Calculated properties

Crystal & Symmetry & Case & Theory & Remark & Result \\
\hline
perfect crystal of fcc Cu & - & mode I loading normal to (111) at 0 K, fixed cross-section, no shear, slip suppressed by the minimum cell size, tension positive & DFT (r2SCAN) & - & normal stress at 0% elongation 0.1 GPa; normal stress at 3% elongation 7.1 GPa; normal stress at 6% elongation 12.8 GPa; normal stress at 9% elongation 17.2 GPa; normal stress at 12% elongation 20.5 GPa; normal stress at 15% elongation 22.8 GPa \\
the reaction O2* → 2 O* on Ir(111) precovered with 1.9 (MeCp) per nm² & - & 1.61 nm² cell & RPBE//rev-vdW-DF2 & - & intrinsic activation energy of the surface step, from the adsorbed reactant 0.11 eV; reverse activation barrier from the separately adsorbed products 1.98 eV \\
amorphous Si$_3$N$_4$ film surface with NH$_2$ and NH site densities of 4.3 and 4.3 nm⁻², respectively & - & reaction N-H* + MoO2Cl2 → N-MoO2Cl* + HCl at a full inhibitor layer of phenol (bound by phenol → C6H5O* + H*; 1.7 per nm²), supercell area of 1.16 nm² & r2SCAN+rVV10 & one patch of a glass that a learned potential made; the slab has a lower form & Bader partial charge on the reacting N atom in the transition-state structure -1.64 e; Bader partial charge on the reacting H atom in the transition-state structure 0.43 e; Bader partial charge on the reacting Mo atom in the transition-state structure 2.50 e; Bader partial charge on the reacting Cl atom in the transition-state structure -0.57 e \\
CHCHCCH$_2$O* + O* → CCHCCH$_2$O* + OH* on Ru(10$\bar{1}$1) & - & - & optB88-vdW//rev-vdW-DF2 & not checked against measurements & reaction energy relative to isolated adsorbed species, without coadsorbate interactions 0.56 eV \\
SiO$_2$/4H-SiC stack with (0001) and (000-1) interfaces (model 3) & - & Si atom (bonded to 3 O at 1.67 to 1.78 Å and 2 C at 1.95 to 2.09 Å; bonded to the added C; 1.2 Å into the amorphous SiO2 from the interface at the C face (000-1) of 4H-SiC) at interstitial C (charge -1; spin moment 1 μB; 0.4 Å into the amorphous SiO2 from the interface at the C face (000-1) of 4H-SiC) in a stack & PBEsol ΔSCF on HSE06 geometries & atoms' shifts narrowly missed their lab check; one small model of the interface; the mean of any spin-split line; a lower structure may be missing; the frozen core made Si's shifts 12% too large in test molecules; not converged with the cell's size & E$_B$(Si 2p, with defect) − E$_B$(Si 2p, same atom without defect) -1.12 eV \\
amorphous indium gallium zinc oxide with an atomic ratio of In:Ga:Zn = 2:1:2 & - & Ga atom (neighbours O at 1.89, 1.90, 1.92 and 2.10 Å; H at 1.71 Å; nearest metal In at 3.11 Å; 1.71 Å from the defect) at an O vacancy holding one H (charge +1; as H on metal; the missing O was bonded to 3 In and 1 Ga; nearest metals Ga at 1.9 Å, In at 2.2 Å, In at 2.4 Å, In at 2.5 Å and Ga at 3.4 Å) & LAK on r2SCAN geometries & such values missed their lab check; a learned potential made the glass & ⁷¹Ga NMR quadrupolar coupling parameter C_Q 6.8 MHz; quadrupolar asymmetry 0.73 \\
monoclinic HfO$_2$ & - & arsenic at the oxygen position, 3-coordinate O site, mean O–Hf bond length 2.08 Å, spin-only moments 1 μB (charge 0) and 0 μB (charge -1) & r2SCAN + one-dimensional multiphonon theory with HSE06 coupling & one charge is never the lowest (negative U); such values missed their lab check badly, and real capture can be far faster & electron capture cross-section σ$_n$ at 300 K via direct multiphonon emission, defect charge q = 0 before capture 8.1e-18 cm² \\
elementary step RhCl(CO)$_2$* → Rh(CO)$_2$* + Cl* on H-covered Rh(111) with 11.9 preadsorbed H atoms per nm² & - & A = 1.01 nm² & rev-vdW-DF2 & - & Rh–Cl distance in the transition state, breaking bond 3.33 Å; abs(ν$_{imag}$) at the TS, rigid slab 5 cm-1; transition-state net Bader charge of the adsorbate -0.21 e; zero-point energy correction to the forward activation energy -0.01 eV \\
Mo$_5$Ge$_3$C & P6$_3$/mcm, no. 193 & geometry optimized at the r²SCAN level & r2SCAN+SOC + Boltzmann transport with a constant mean free path & the same calculation in r2SCAN missed its lab check; so anisotropic that a polycrystal's value can lie far from the mean & effective carrier density derived from the magnitude of the averaged Hall coefficient at 295 K 3.25 ×10²² cm⁻³; Hall mobility per nanometre of carrier mean free path (T = 295 K) 1.23 cm2/V·s \\
amorphous Ta2O5 with 4.7 OH per nm² & - & reaction O-H* + Ru(EtCp)2 → O-Ru(EtCp)* + EtCpH (Ru(EtCp)2 = bis(ethylcyclopentadienyl)ruthenium), 1.27 nm² cell & r2SCAN+rVV10 & not checked against measurements; one patch of a glass that a learned potential made; the slab has a lower form & adsorbed-product state energy with respect to the isolated reactants -0.10 eV; reaction energy between isolated reactants and isolated products 0.91 eV; desorption energy of the gaseous by-product 1.01 eV \\
gaseous GeF3(NH2) & - & name: aminotrifluorogermane & B2GP-PLYP-D3(BJ)//ωB97X-D3(BJ) & not checked against measurements & vertical ionization energy 11.71 eV; adiabatic ionization energy (AIE) 10.74 eV; adiabatic electron affinity EA_ad 0.68 eV; anion VDE 3.12 eV \\
ZrO$_2$ with vanadium on 12.5% of its cation sites and charge-compensating vacancies on 3.12% of its cation sites, in the polar orthorhombic Pca2_1 phase & - & relaxed lattice parameters and positions (zero stress), one Zr$_{27}$V$_4$O$_{64}$ SQS, no configurational averaging & r2SCAN+rVV10 & - & mean Bader charge on V atoms 2.34 e; mean Bader charge on Zr atoms 2.69 e; mean Bader charge on O atoms -1.28 e \\
removal of one neutral oxygen atom from OsOF$_3$⁺ in vacuum to leave OsF$_3$⁺ & - & - & ωB97M-V//ωB97X-D3(BJ) & not checked against measurements; unsure, as CCSD(T) disagrees & dissociation energy at 0 K 4.19 eV \\
intermediate minimum along the reaction coordinate for Ga–N scission by NH$_3$ in the water-solvated GaN model cluster Ga(OH)$_2$(H$_2$O)-NHGa(OH)$_2$(H$_2$O) & - & 3 further explicit waters, etchant at 1 mol/L, a path on which the metal first binds the new group; at this point: with the bond whole and a new group other than water on the metal & ωB97M-V/SMD//B3LYP-D4 & - & WBI of the Ga–N bond to the leaving group 0.57; q$_{IAO}$(central Ga) 1.37 e; IAO charge on the leaving N -0.95 e \\
the aqueous cleavage of the Ga-N bond of [Ga(OH)3-NH2]⁻ (a cluster model of GaN in an alkali) by H3PO4 & - & 3 further explicit waters, etchant at 1 mol/L, a path on which the metal first binds the new group & ωB97M-V/SMD//B3LYP-D4 & this method missed its lab check; includes the metal's uptake of water; the metal may hold too few waters & E$_{el}$(reactant complex) − E$_{el}$(separated reactants) -163.8 kJ mol⁻¹; ΔE$_{elec}$ of TS1 (Ga-O formation) vs. separated reactants -157.2 kJ mol⁻¹; ΔE$_{elec}$ (separated reactants → INT, bond intact, new metal-bound group other than H2O) -184.2 kJ mol⁻¹; second-step (Ga–N bond scission) transition-state electronic energy relative to the reactants at infinite separation -145.8 kJ mol⁻¹; electronic energy of the post-reaction complex with respect to the separated reactants -180.1 kJ mol⁻¹ \\
MgO & - & platinum at the magnesium position, net charge +2 per defect, number density 1 x 10^20/cm^3, scattering by free charge carriers excluded & PBEsol (partly with r2SCAN force constants) + T-matrix and Boltzmann transport & the same calculation in r2SCAN missed its lab check on dopants that give free carriers; the defect's scattering is probably a little low & phonon thermal conductivity k$_{ph}$ at 300 K for a Casimir length of 20 nm 16.0 W/mK; phonon thermal conductivity k$_{ph}$ at 300 K for a Casimir length of 100 nm 23.5 W/mK; phonon thermal conductivity k$_{ph}$ at 300 K for a Casimir length of 1000 nm 29.3 W/mK \\
In-Ga-O in the amorphous phase (In:Ga at. ratio 3:1) & - & O atom (neighbours Ga at 1.86 Å (which has 4 O), In at 2.13 Å (5 O), In at 2.21 Å (5 O); 2.43 Å from the defect) at an O vacancy (charge +2; the missing O was bonded to 3 In and 1 Ga; nearest metals In at 2.2 Å, Ga at 2.3 Å, In at 2.3 Å, In at 2.8 Å and Ga at 3.1 Å) & LAK ΔSCF on r2SCAN geometries & not checked against measurements; a learned potential made the glass; without the cell's charged background, about 0.2 eV higher per unit of positive charge & O 1s BE shift vs. mean O BE of the defect-free film 0.63 eV \\
pristine W(110) & - & reaction EtI → C2H5* + I* (EtI = iodoethane), 1.13 nm² periodic slab, gas held at 10 Pa & transition-state theory on rev-vdW-DF2//r2SCAN+rVV10 & this method missed its lab check on sticking probabilities; with estimated vibrations & common logarithm of the net per-site reaction rate in s⁻¹ at 150 °C, competition from other reactions ignored 4.3; common logarithm of the net per-site reaction rate in s⁻¹ at 250 °C, competition from other reactions ignored 4.3; common logarithm of the net per-site reaction rate in s⁻¹ at 350 °C, competition from other reactions ignored 4.2; common logarithm of the net per-site reaction rate in s⁻¹ at 450 °C, competition from other reactions ignored 4.2 \\
a-SiO$_2$ with a surface OH coverage of 4.1 per nm² & - & reaction C6H15OSi* + H* → C6H16OSi at a full inhibitor layer of (tert-butyl)(dimethylamino)dimethylsilane (bound by SiMe2(tBu)(NMe2) + H* → SiC6H15* + C2H7N; 2.1 per nm²), supercell area of 1.45 nm² & transition-state theory on ωB97M-V//r2SCAN+rVV10 & r2SCAN+rVV10 missed its lab check on layers' densities and losses; one patch of a glass that a learned potential made; the products lie above the transition state; the slab has a lower form & activation energy of the forward reaction from the local Arrhenius slope at 250 °C 1.32 eV; log10(k$_f$/s⁻¹) at 250 °C 0.1 \\
In-Ga-O in the amorphous phase (In:Ga at. ratio 2:1) & - & In atom (bonded to 5 O; to 6 O without the defect; 2.63 Å from the defect) at an O vacancy (charge +2; the missing O was bonded to 2 In and 2 Ga; nearest metals Ga at 2.2 Å, In at 2.6 Å, In at 2.7 Å, Ga at 2.7 Å and Ga at 3.4 Å) & DFT (r2SCAN) & not checked against measurements; a learned potential made the glass; without the cell's charged background, about 0.2 eV higher per unit of positive charge; with the core hole its sign may differ & initial-state In 1s core-level binding energy shift relative to the In average in the defect-free film 0.23 eV; initial-state In 1s core-level binding energy shift relative to the same atom in the defect-free structure 0.20 eV \\
amorphous In-Ga-Zn oxide (In:Ga:Zn = 1:4:1) & - & In atom (neighbours O at 2.02, 2.06, 2.08, 2.20 and 2.56 Å; nearest metal Ga at 3.33 Å), defect-free, quenched sample 1 & HSE06 ΔSCF on r2SCAN geometries & not checked against measurements; a learned potential made the glass & In 3d BE shift vs. mean In BE of the defect-free film 0.13 eV \\
loss of one I atom from adsorbed TiI$_2$ to the N/Ti-terminated TiN(100) surface, leaving TiI* and I* & - & - & r2SCAN+rVV10//rev-vdW-DF2 & this method puts whole depositions too far uphill & reaction energy relative to isolated adsorbed species, without coadsorbate interactions 1.00 eV \\
acetic acid adsorbed on amorphous Si2N2O with 1.7 NH2, 3.4 OH and 3.4 NH per nm² & - & not dissociated, surface concentration 0.85E14 cm-2 & ωB97M-V//r2SCAN+rVV10 & not checked against measurements; one small patch, and a learned potential made the glass; the surface is metastable, as it has a lower form & adsorption energy, negative when adsorption is favourable -0.97 eV \\
(111) ISF in zb-InP$_{0.5}$As$_{0.5}$ (random alloy) & - & no solute enrichment or depletion & HSE06 on r2SCAN geometries & the same calculation in r2SCAN missed its lab check & SFE 20.6 mJ/m² \\